crystal, space group, system, method, remark, result
CdPb3Se4, I4/mmm, -, MACE-MPA-0 (machine-learned potential), -, bulk modulus 44 GPa
Mg2BeSSe2, Imm2, -, LMBJ, doubtful, hole mass (harmonic mean over directions) 0.729 m_e
MnMoTa, Imma, -, r²SCAN, -, net moment 0.63 μB/atom
ZnAgCaSi2, C2, -, PBEsol, -, volume 18.0 Å³/atom
IrAgCuBr6, R3, (0001) in-plane biaxial strain of -1.2%, optPBE-vdW, doubtful: the smearing may have much effect on the result, net moment 0.10 μB/atom
Al3As2Sb, P-3m1, -, OFR2, -, density of states within about 0.2 eV of the Fermi level 0.316 states/eV per atom
Ga5InAsSb5, P3m1, -, r²SCAN, -, calculated band gap 0.24 eV
AlCu2AuMg4, C2/m, -, PET-OMat-S (machine-learned potential), doubtful, volume 17.0 Å³/atom